DFT results

crystal & space group & case & theory & remark & result \\
\hline
orthorhombic GaGe$_{2}$Pd$_{8}$ & Immm & (001) surface plane, d$_{slab}$ = 5.8 Å & MS1 & doubtful: it includes the strain energy of another functional's geometry & surface formation energy 1.46 J m⁻² \\
tetragonal GaPt$_{6}$Ta & P4/mmm & Ta-site Hf (Hf$_{Ta}$), substituted fraction x = 1/4 & r²SCAN & - & lattice constant a 3.955 Å; c 7.861 Å; average distance from the impurity site to the 12 nearest atoms 2.805 Å; volumetric strain based on volume per atom 0.275 % \\
Ti2Co3Ge & P63/mmc & (10-10) surface, 8.3 Å film & LDA & doubtful: it includes the strain energy of another functional's geometry & surface formation energy 2.97 J m⁻² \\
hexagonal InN$_{2}$Ti$_{3}$ & P6$_{3}$/mmc & neutral native Ti interstitial (Ti$_{i}$), 48 atoms per supercell & HSE & - & average DOS within approximately ±0.4 eV of the Fermi level 0.396 states/eV per atom \\
triclinic C$_{2}$N$_{5}$Zr$_{7}$ & P-1 & neutral Zr vacancy (V$_{Zr}$) (next to 3 C and 3 N), 28 atoms per supercell & HISS & - & average DOS within approximately ±0.4 eV of the Fermi level 0.178 states/eV per atom \\
cubic I$_{6}$MnRb$_{2}$ & Fm-3m & - & r2SCAN+rVV10 & - & formation energy per atom -1.30 eV/atom \\
trigonal CN$_{2}$NbTa$_{2}$ & P3m1 & (11-20) surface plane, d$_{slab}$ = 8.9 Å & r2SCAN+SOC & - & average DOS within approximately ±0.2 eV of the Fermi level 0.438 states/eV per atom \\
tetragonal CrCuGa$_{2}$Rh$_{4}$ & P4/mmm & - & GGA-PBEsol & - & lattice constant a 4.176 Å; c 5.996 Å \\
Y2Pt2Sn & P4/mbm & Ni substituting for Pt, 1 in 12 & r²SCAN & doubtful: it includes the strain energy of another functional's geometry & ΔE$_{sub}$ 1.58 eV \\
monoclinic ZnC$_{4}$H$_{4}$O$_{4}$ & C2 & neutral O vacancy (V$_{O}$) (site 2 of 2), 52-atom cell, μ$_{i}$ = μ$_{i}$(pure element) & r²SCAN & doubtful: the cell isn't fully relaxed & formation energy 4.36 eV \\
YHOSe & P21/m & (100) surface, 10.3 Å film & LDA & - & CBM depth below vacuum 3.23 eV \\
monoclinic Al$_{6}$P$_{5}$Sb & C2 & Sb-site Ge (Ge$_{Sb}$), substituted fraction x = 1/4 & HSE & - & theoretical largest energy gap near the Fermi level 1.325 eV; theoretical occupied-unoccupied gap 0.000 eV \\